Calculated properties

Calculations on MoI4* dissociation to MoI3* + I* on NH/Mo(110) with 10.7 NH species/nm² (simulation cell of 1.12 nm² in the surface plane) with harmonic transition-state theory on optB88-vdW//rev-vdW-DF2 (remark: the same calculation in rev-vdW-DF2 missed its lab check on clean surfaces' barriers; the barrier may be far too high, as the path may not begin at the reactant's lowest pose; the layer rearranges into a higher form than its reference, and a lower one may exist; may be too fast, as any rise to the separated fragments isn't counted) yield a log10 of the reactive sticking coefficient at 300 °C, neglecting site blocking by the layer of 0.0.